DFT results

Formula & Symmetry & Case & Theory & Remark & Result \\
\hline
borosilicate glass with four B to 15 Si (modelled as Si30B8O72) & - & reaction Si-O + H2O → Si-OH + H-O of one molecule with one Si-O bond, at one 1.63 Å bond picked as typical, with the attacked Si bonded to 4 O, and the leaving O to 2 Si at an angle of 140° to the bond & r²SCAN+rVV10 & this method missed its lab check on reaction energies; the glass is a bond-switching model & Gibbs energy of reaction ΔrG (25 °C, all partial pressures 1 bar) 0.96 eV; Gibbs energy of reaction ΔrG (400 °C, all partial pressures 1 bar) 1.58 eV; Gibbs energy of reaction ΔrG (900 °C, all partial pressures 1 bar) 2.38 eV \\
gas-phase reaction Hf(CH3O)(MeCp)2(CH3) → Hf(CH3O)(MeCp)(CH3) + MeCp & - & - & a collision-limit estimate on PBE0-D3(BJ) with Lindemann falloff & not checked against measurements & common logarithm of an upper bound to k in s⁻¹ at 300 °C, N2 bath gas at 100 Pa -12.2 \\
Ir (iridium) & Fm-3m & free-standing (111) slab, 3.11 nm thick,, slab of 14 atomic layers, ordered O adlayer (7.8 atoms/nm²) on the top surface & RPBE on rescaled r²SCAN geometries & this method missed its lab check on elements' work functions & electron work function W, mean of the top and bottom sides 5.60 eV \\
vacant O site with NH introduced, near the interface of amorphous Al2O3 on amorphous InGaZnO4 & - & 0.7 Å into the a-InGaZnO4 from interface 2 & HSE06 & one site in one model; the glass itself may hold the carrier; the passivant doesn't stay bonded at the defect; includes a wider rearrangement of the stack; an unsure charge correction; this method missed its lab check & +4/+2 trap level above the valence band edge of amorphous InGaZnO4 0.56 eV \\
WC (tungsten monocarbide) & P-6m2 & Si diffusion by exchange with a vacancy, occupying the C lattice site, associated with a missing C atom & r²SCAN & not checked against measurements & solute–vacancy binding energy (positive = attractive) 0.21 eV \\
cubic boron nitride & - & P_i, q = +1 & r²SCAN & - & on-site IFC of P (softest axis) 35.9 eV/Å²; on-site force constant of P along the intermediate principal axis 45.0 eV/Å²; on-site force constant of P along the stiffest direction 49.3 eV/Å² \\
amorphous Al2O3 surface at a coverage of 7.2 OH per nm² & - & surface Al atom (bonded to 5 O, and to O of the adsorbate; 1.9 Å below the adsorbate-free surface's top heavy atom) beside intact adsorbed acetylacetone (enol), surface concentration Γ = 0.90 nm⁻² & r²SCAN ΔSCF on r²SCAN+rVV10 geometries & one small patch, and a learned potential made the glass; the surface is metastable, as it has a lower form; its calibration, in a metal, may not carry over & Al 2p3/2 binding energy (referenced to the vacuum level of the adsorbate-free surface, calibrated to one measured line) 79.96 eV \\
Er-doped polar orthorhombic Hf0.5Zr0.5O2 (Pca2₁) with Er on 6.25% of cation sites and charge-compensating vacancies on 1.56% of O sites & - & one Hf15Zr15Er2O63 quasi-random supercell as a single-domain (111) film, equibiaxial strain of 0%, Voigt axes set with 1 on the long axis and 3 on the polarization vector counted from the fluorite structure & r²SCAN+rVV10 & not checked against measurements & piezoelectric constant e33 -1.34 C/m2; piezoelectric constant e31 -1.25 C/m2; piezoelectric constant e32 -1.53 C/m2; piezoelectric constant e15 -0.17 C/m2; piezoelectric constant e24 0.67 C/m2 \\
a 4-layer stack of WSe2 in AbA BcB CbC BaB stacking & - & sites lettered from the bottom, anions in capitals & rev-vdW-DF2 with spin-orbit coupling & not checked against measurements & ΔV (electrostatic potential averaged over atomic sites, layer 2 − layer 1, counted from the bottom) -41.8 mV; ΔV (electrostatic potential averaged over atomic sites, layer 3 − layer 2, counted from the bottom) -1.9 mV; ΔV (electrostatic potential averaged over atomic sites, layer 4 − layer 3, counted from the bottom) -60.2 mV \\
pristine TiN(100) & - & reaction iPrOH → C3H7O* + H* (by C-H scission, on the surface's metal atoms; iPrOH = isopropanol), supercell area of 1.16 nm² & r²SCAN+rVV10 & - & dTS(C–H) of the bond cleaved in the reaction 1.68 Å; lower bound on ν_imag of the transition state 961 1/cm \\
(benzene)(1,3-cyclohexadiene)ruthenium adsorbed on amorphous SiO2 with 4.1 F per nm² & - & 0.69 intact molecules per nm² & HSE06-D3//r²SCAN+rVV10 & not checked against measurements; one small patch, and a learned potential made the glass; the surface is metastable, as it has a lower form & adsorption energy (negative if bound) -0.79 eV \\
SiI2N(CH3)2* → N(CH3)2* + SiI2* on Si-terminated tetragonal MoSi2(112) & - & - & harmonic transition-state theory on rev-vdW-DF2 & this method missed its lab check on barriers; a pose with a barely broken bond is lower & log10 of the reverse rate coefficient in s⁻¹ per surface site at 300 °C, for unit coverages of the reacting species 10.1 \\